Compound	Symmetry	Case	Functional	Remark	Result
cesium potassium bismuth oxide (CsKBi2O4)	C2, no. 5	-	RS-DDH	-	calculated band gap 4.05 eV
CGe2	I41/amd, no. 141	-	vdW-DF-C09	doubtful: it includes the strain energy of another functional's geometry	formation energy 0.62 eV/atom
Sr-Ni-Au-Cd compound SrNiAuCd	R3m, no. 160	+4.5% biaxial strain in the (11-20) plane, other dimensions held	PBEsol	-	density of states within about 0.2 eV of the Fermi level 0.518 states/eV per atom; mean Fermi velocity 5.216 10⁵ m/s; energy relative to the unstrained cell 28.50 meV/atom; mean in-plane stress, positive in tension 4.052 GPa
calcium rhodium indium germanide (CaRh3InGe)	P-6m2, no. 187	-	PET-OMAD-S (machine-learned potential)	-	shear modulus (Hill average) 47.96 GPa; Young's modulus (Hill average) 127.8 GPa; elastic constant C11 154.3 GPa; elastic constant C12 85.24 GPa; elastic constant C13 115.1 GPa; elastic constant C33 264.3 GPa
CoCuAl2	Pmc21	-	PET-OMat-S (machine-learned potential)	-	lowest optical phonon at the zone centre (negative if imaginary) 84.10 cm⁻¹
strontium magnesium selenide (SrMg2Se3)	Immm, no. 71	on the lattice of CaMg2Se3	r2SCAN+D3(BJ)	-	calculated band gap 2.88 eV
Fe2P2O7	C2/m, no. 12	-	PBEsol+DMFT	-	largest lasting moment of a d shell in the paramagnet 3.874 μB; largest instantaneous moment of a d shell 3.891 μB
molybdenum zinc indium carbide (Mo4ZnInC2)	P-6m2, no. 187	-	PET-MAD-S 1.6 (machine-learned potential)	-	volume 14.1 Å³/atom
rutile-type ZrO2	-	-	HSE06	-	lowest optical phonon at the zone centre (negative if imaginary) 128.8 cm⁻¹
Cu2InAlO4	P2/m	-	LDA	-	transverse speed of sound in a polycrystal 3.090 km/s; elastic Debye temperature 459.4 K
W-Rh-Pt-Ni compound WRhPtNi	I-4m2, no. 119	-	LDA	-	volume 13.3 Å³/atom
Sr-Mg-Ag-Ga compound SrMgAg2Ga2	P-3m1, no. 164	-	MS0	-	volume 22.1 Å³/atom
indium aluminum selenide (InAlSe3)	C2/m, no. 12	at 1.5 GPa	r2SCAN0	-	calculated smallest direct gap 2.468 eV
Y-Co-Al compound YCoAl5	P4/mmm, no. 123	-	HSE06	-	elastic constant C33 219.4 GPa; elastic constant C44 71.91 GPa; Poisson's ratio (Hill average) 0.188; longitudinal speed of sound in a polycrystal 7.210 km/s; transverse speed of sound in a polycrystal 4.471 km/s; elastic Debye temperature 571.2 K
Y2CuAu	Fm-3m	-	PBEsol	without LO-TO splitting	highest zone-center phonon 164 cm-1
Rb2Li2CaZnSe4	C222, no. 21	-	GAM	-	mean electronic relative permittivity 4.255; long-wavelength refractive index (mean over directions) 2.063
calcium lead bromide (CaPb2Br6)	R-3m, no. 166	-	SOGGA	doubtful: it includes the strain energy of another functional's geometry	formation energy -1.38 eV/atom
La3Au3SbAs2H3	R3	-	PBEsol	doubtful: the gap is so narrow that the bands may be inverted	hole mass (harmonic mean over directions) 0.154 m_e
gadolinium scandium oxide (GdScO2)	R-3m, no. 166	-	r2SCAN50	-	magnetic moment 1.75 μB/atom
strontium silver copper sulfide (Sr2AgCuS4)	C2/m, no. 12	-	optB86b-vdW	doubtful: it includes the strain energy of another functional's geometry	formation energy -1.16 eV/atom
Cd2GeSiN4	I-4	-	PET-OMat-S (machine-learned potential)	without LO-TO splitting	highest zone-center phonon 807 cm-1
Na4SeS	P4/mmm	-	HSE06@PBE	-	calculated band gap 3.16 eV
NO2	Im-3, no. 204	at 4 GPa	HSE06+D3	-	calculated smallest direct gap 4.463 eV
GdTaSbO	P4/nmm, no. 129	-	SevenNet-l3i5 (machine-learned potential)	-	formation energy -1.41 eV/atom
yttrium tungsten oxide (YWO4)	Cmmm, no. 65	-	LDA	doubtful: it includes the strain energy of another functional's geometry	formation energy -3.04 eV/atom
strontium magnesium antimonide (Sr2MgSb2)	Cmc21, no. 36	-	mBEEF	-	volume 34.5 Å³/atom
Ti-V-Co-Sn compound TiV2Co6Sn3	Immm, no. 71	-	LDA	-	density of states within about 0.4 eV of the Fermi level 1.143 states/eV per atom; spin polarisation near the Fermi level 2.64 %; largest spin moment on one atom 0.894 μB
Rb2Zn2OS2	C2/m, no. 12	-	HISS	-	volume 22.0 Å³/atom
Ba2SnPbO6	C2/m	-	LDA	doubtful	hole mass (harmonic mean over directions) 1.665 m_e
Rb4AuCl3	Pm-3m	on the lattice of K4AuCl3	HSE06	-	calculated smallest direct gap 4.173 eV
K-Na-Ba-Sn compound KNaBaSn	F-43m, no. 216	-	PET-MAD-S 1.6 (machine-learned potential)	-	volume 35.4 Å³/atom
RbKAu2SeS	Amm2	+1% biaxial strain in the (001) plane, other dimensions held	r2SCAN	-	lowest optical phonon at the zone centre (negative if imaginary) 25.48 cm⁻¹; mean electronic relative permittivity 4.275; long-wavelength refractive index (mean over directions) 2.068